DFT results

Crystal & Symmetry & System & Functional & Remark & Result \\
\hline
TiFeP & P-62m & (10-10) surface, 15.3 Å film & PBEsol+DMFT & - & largest lasting moment of a d shell in the paramagnet 1.641 μB; largest instantaneous moment of a d shell 2.228 μB \\
Cu-Al compound Cu$_{5}$Al & - & (10-10) film, about 8 Å thick ({11-20} on the underlying hexagonal axes), with Ru for the outermost Cu & PBEsol+DMFT & - & largest lasting moment of a d shell in the paramagnet 0.406 μB; largest instantaneous moment of a d shell 1.607 μB; mass enhancement of the quasiparticles 1.327 \\
TiIrSi & P-62m & - & PBEsol+DMFT & - & largest lasting moment of a d shell in the paramagnet 0.150 μB; largest instantaneous moment of a d shell 1.591 μB; mass enhancement of the quasiparticles 1.125 \\
MnP-type FeAs & Pnma & - & PBEsol+DMFT & not the ground state & largest lasting moment of a d shell in the paramagnet 0.506 μB; largest instantaneous moment of a d shell 1.736 μB; mass enhancement of the quasiparticles 1.736 \\
magnesium ruthenium oxide (MgRuO$_{4}$) & - & (001) film, about 10 Å thick (on the ordered crystal's own axes) & PBEsol+DMFT & - & largest lasting moment of a d shell in the paramagnet 1.010 μB; largest instantaneous moment of a d shell 1.889 μB \\
titanium copper antimonide (Ti$_{5}$CuSb$_{2}$) & C2/c, monoclinic & - & PBEsol+DMFT & - & largest lasting moment of a d shell in the paramagnet 0.299 μB; largest instantaneous moment of a d shell 1.704 μB \\
ordered Fe$_{3}$Al$_{0.25}$Ga$_{0.75}$ & Imm2, orthorhombic & - & PBEsol+DMFT & - & largest lasting moment of a d shell in the paramagnet 1.475 μB; largest instantaneous moment of a d shell 2.188 μB; mass enhancement of the quasiparticles 3.668 \\
Sc2CoRh3Sn2 & Fmmm & - & PBEsol+DMFT & - & largest lasting moment of a d shell in the paramagnet 0.369 μB; largest instantaneous moment of a d shell 1.448 μB \\
scandium manganese iron carbide (ScMnFe$_{2}$C) & P4/mmm, tetragonal & - & PBEsol+DMFT & - & largest lasting moment of a d shell in the paramagnet 1.359 μB; largest instantaneous moment of a d shell 2.249 μB \\
Mn-Pd-Ag compound Mn$_{2}$Pd$_{3}$Ag$_{6}$ & C2/m, monoclinic & - & PBEsol+DMFT & - & largest lasting moment of a d shell in the paramagnet 3.945 μB; largest instantaneous moment of a d shell 4.017 μB \\
manganese boride (MnB$_{4}$) & - & (010) film, about 11 Å thick, with Ga for the outermost B & PBEsol+DMFT & - & largest lasting moment of a d shell in the paramagnet 0.437 μB; largest instantaneous moment of a d shell 1.861 μB; mass enhancement of the quasiparticles 1.484 \\
strontium cobalt zinc phosphide (SrCoZnP) & P4/nmm, tetragonal & neutral zinc on the cobalt site, 32-atom cell & PBEsol+DMFT & - & largest lasting moment of a d shell in the paramagnet 0.299 μB; largest instantaneous moment of a d shell 1.394 μB \\
manganese copper germanide (Mn$_{2}$CuGe) & P4/mmm, tetragonal & - & PBEsol+DMFT & - & largest lasting moment of a d shell in the paramagnet 3.042 μB; largest instantaneous moment of a d shell 3.318 μB \\
Mn-Fe-Co-Pd compound MnFeCoPd & P4mm, tetragonal & - & PBEsol+DMFT & - & largest lasting moment of a d shell in the paramagnet 3.379 μB; largest instantaneous moment of a d shell 3.580 μB \\
scandium manganese nitride (Sc$_{3}$MnN) & R$\bar{3}$c, rhombohedral & - & PBEsol+DMFT & - & largest lasting moment of a d shell in the paramagnet 3.115 μB; largest instantaneous moment of a d shell 3.352 μB \\
RhSn2 & I4/mcm & - & PBEsol+DMFT & - & largest lasting moment of a d shell in the paramagnet 0.049 μB; largest instantaneous moment of a d shell 1.153 μB; mass enhancement of the quasiparticles 1.059 \\